Computed values

According to LDA, the (101) face of NiRuSi<sub>4</sub> [P4/mmm] (slab thickness = 15.9 Å) has a work function φ of 5.19 eV. According to PBE+D3(BJ), the (001) face of AuO<sub>2</sub> (gold dioxide) [I4<sub>1</sub>/amd] (slab thickness = 11.8 Å) has a work function φ of 6.40 eV.